| Formula | System | Method | Remark | Isotropic ¹¹B hyperfine coupling a [MHz] | Axial ¹¹B hyperfine coupling b (A∥ = a + 2b) [MHz] |
|---|---|---|---|---|---|
| c-BN | antisite boron on the nitrogen sublattice, charge -1, spin 1/2, about C3v symmetry, nucleus: B with 3 N at 1.57 to 1.59 Å and 1 B at 1.60 Å, 1.6 Å from the atom with the most spin, mean of 3 alike | HSE06 | in a test radical the isotropic part was over 25% off the all-electron value | 5.83 | 4.04 |